1. wurtzite AlN [P63mc, no. 186], biaxially strained by +4.5% in the (0001) plane, cell otherwise fixed: GGA-PBE calculated energy band gap 3.12 eV; vs measured: unstrained AlN (wurtzite, P63mc): band gap 6.2 eV (300 K, direct)
2. CdZn3O4 [P-43m]: GGA-PBEsol Voigt–Reuss–Hill shear modulus 30.15 GPa, Hill Young's modulus EH 84.20 GPa, elastic modulus C11 155.7 GPa, elastic modulus C12 125.2 GPa, elastic modulus C44 47.43 GPa
3. Ag [Fm-3m], -3% biaxial strain in the (001) plane: GGA-PBEsol phonon-induced electrical resistivity parallel to the basal plane at 300 K 1.570 micro-ohm cm, phonon-limited electrical resistivity ρc at 300 K 1.597 micro-ohm cm, λep 0.119, electronic MFP λe (T = 300 K) 54.25 nm; vs measured: unstrained Ag (Fm-3m): resistivity 1.63 μΩ cm (bulk), electron–phonon coupling constant 0.13 (recommended thermodynamic lambda)
4. anti-CdI2-type Ta2C, -3.6% equibiaxial strain in (0001): GGA-PBEsol calculated energy band gap 0.00 eV; vs measured: unstrained Ta2C (P-3m1): band gap 0 eV (a metal, no gap)
5. MgAg2Zn [Fm-3m]: LDA density of states N(E) averaged over approximately EF ± 0.2 eV 0.252 states/eV per atom, mean Fermi velocity ⟨vF⟩ 13.54 10⁵ m/s
6. L11 PtCu, +4.5% axial strain along [0001] at fixed cross-section: SevenNet-0 (machine-learned potential) (remark: without LO-TO splitting) highest phonon wavenumber at q = 0 (without LO–TO splitting) 186 cm-1
7. Al6 Ta1 Ti1 [Cmmm, no. 65]: r²SCAN+rVV10 calculated energy band gap 0.00 eV
8. body-centered cubic Nb, at 20 gigapascals: RPBE calculated energy band gap 0.00 eV; vs measured: Nb (Im-3m) at ambient pressure: band gap 0 eV (a metal, no gap)
9. TiP-type ZrAs, biaxially strained by +3.6% in the (0001) plane, cell otherwise fixed: r²SCAN density of states N(E) averaged over approximately EF ± 0.2 eV 0.376 states/eV per atom, E(ε) − E(0) 41.74 meV atom⁻¹, mean in-plane normal stress in the tension-positive convention 8.352 GPa
10. B1 BaSe, +2% equibiaxial strain in (001): HSE06@PBE calculated direct band gap 2.981 eV; vs measured: unstrained BaSe (NaCl type, Fm-3m): smallest direct gap 3.66 eV (single crystal, 2 K, direct gap at X point)
11. B2 MgAg [Pm-3m, no. 221]: LAK elastic modulus C44 49.45 GPa, νH 0.297, polycrystalline P-wave velocity 4.101 km/s, polycrystalline shear wave velocity 2.202 km/s, elastic Debye temperature θD 273.9 K; vs measured: C44 49.4 GPa (beta', single crystal, 200 K)
12. SnCu2Sb [P-6m2]: GGA-PBEsol bulk modulus 94 GPa
13. N2 Si1 Ti1 [P4/nmm, no. 129]: PW91 density of states N(E) averaged over approximately EF ± 0.2 eV 0.391 states/eV per atom
14. Ti2InC MAX phase, -1% equibiaxial strain in (0001): r²SCAN volume 14.8 Å^3/atom
15. face-centered cubic Re: GGA-PBEsol λep 0.852, electronic MFP λe (T = 300 K) 4.442 nm; vs measured: Re (phase not stated): electron–phonon coupling constant 0.46 (empirical value)
16. Ge3 O8 Si1 [Immm, no. 71]: GGA-PBE (remark: doubtful: it includes the strain energy of another functional's geometry) mixing enthalpy with respect to P42/mnm GeO2 and P42/mnm SiO2 16.52 meV atom⁻¹